DFT results

Bi2 Cs2 Na1 Tl1 (space group Ibam) by HSE06 => theoretical band gap 0.45 eV
ordered BaSb₀.₅As₀.₅ (space group Cmcm) by HSE06 => theoretical band gap 0.00 eV
KNa2IrCl6 (space group R3) by r2SCAN+rVV10 => theoretical band gap 2.57 eV
K4PbU3O12 (space group Im-3m) by HSE06 => theoretical band gap 3.33 eV